First-principles data

DFT-r2SCAN predicts that the Σ37 (610)[001] symmetric tilt grain boundary in rock-salt MgO has a closest Mg-Mg contact distance of 2.79 angstrom, a minimum interatomic distance between Mg and O of 1.90 angstrom and a closest O-O contact distance of 2.79 angstrom.